First-principles data

Formula, Space group, Functional, Density of states within about 0.2 eV of the Fermi level [states/eV per atom]
ZrNi2Sb, P63/mmc, SCAN, 0.697